Simulation summary

When CsRbGd2O4 [P-6m2] is calculated with r²SCAN, the atomic volume is 18.4 Å^3/atom.